First-principles data

[GGA-PBEsol] Cr3Fe (Pm-3n) (remark: doubtful): density = 8.071 g/cm³, mean distance to the nearest neighbour = 2.282 Å, lattice constant a = 4.434 Å, mean distance from the Fe site to its 12 nearest neighbours = 2.479 Å
[QSGW] NaCl-type BaS, (111)-plane biaxial strain: +2.4%: theoretical smallest direct gap = 4.281 eV [expt.: unstrained BaS (NaCl type, Fm-3m): smallest direct gap = 3.94 eV (single crystal, 2 K, direct gap at X point)]
[PBEsol+DMFT] Cu3AsS4 (Pmc21): largest lasting moment of a d shell in the paramagnet = 0.031 μB, largest instantaneous moment of a d shell = 0.443 μB, mass enhancement of the quasiparticles = 1.016
[SCAN+rVV10] NbFeIrNi (Pmmm): net magnetic moment = 0.44 μB per atom
[HSE] MnCo2Ga3 (P4/mmm) (remark: doubtful): volume = 13.3 Å³ per atom
[r²SCAN] CaBi2ZrO6 (R3): volume = 15.1 Å³ per atom
[HSE] GaP (Pa-3), using the GaAs cell parameters: theoretical band gap = 0.61 eV [expt.: unstrained GaP (zinc-blende, F-43m): band gap = 2.3 eV (indirect)]
[SOGGA11] Sc4Ir3 (R-3m): density of states within about 0.2 eV of the Fermi level = 0.631 states/eV per atom
[HSE06@PBE] NaReO4 (I41/amd): theoretical band gap = 5.63 eV
[mBEEF] Ti3Mo3C4 (P3m1): density of states within about 0.2 eV of the Fermi level = 0.682 states/eV per atom
[MS0] GeSiO4 (Fdd2), -1.5% uniaxial strain parallel to [001]: mean electron effective mass = 0.50 electron masses
[r²SCAN] SnGeO4 (Cmmm): volume = 10.7 Å³ per atom